Computed values

Compound  Case  Theory  Remark  Result
RhCl(PF3)2 on the (111) surface of rhodium precovered with 10.2 silicon atoms per nm²  cell cross-section 1.57 nm^2  rev-vdW-DF2  an adsorbed state may be short-lived; it may split as it lands  shortest bond from adsorbate Rh to surface Si 2.32 Å; shortest bond from adsorbate Cl to surface Si 2.27 Å; Rh-Cl bond length within the adsorbate 2.67 Å; longest Rh-P bond length within the adsorbate 2.27 Å; longest F-P bond length within the adsorbate 1.58 Å
Rh(CH2CHCH) adsorbed on Si-terminated MnP-type RhSi(011) (axes b < a < c)  -  rev-vdW-DF2  -  shortest bond from adsorbate Rh to surface Si 2.27 Å; shortest bond from adsorbate Rh to surface Rh 2.69 Å; shortest bond from adsorbate C to surface Si 1.87 Å; shortest bond from adsorbate C to surface Rh 2.20 Å; longest C-H bond length within the adsorbate 1.10 Å; longest Rh-C bond length within the adsorbate 2.41 Å